Calculated properties

monoclinic HfO2, Sn incorporated on the Hf sublattice neighboring H at an interstitial site (Sn_Hf–H_i), charge 0, spin 1/2, about C1 symmetry, nucleus: Hf with 7 O at 2.06 to 2.23 Å, 3.95 Å from the atom with the most spin | r2SCAN on HSE06 geometries (remark: this charge is never the stable one) | local spin population from Voronoi analysis 0.008 electrons